First-principles data

amorphous InZnO_x (In/Zn = 1/2), Zn atom (bonded to 4 O at 1.92 to 2.06 Å), defect-free, quenched sample 5 by HSE06 on r2SCAN geometries (remark: such values missed their lab check; a learned potential made the glass) -> C_Q (e²qQ/h) of ⁶⁷Zn 21.5 MHz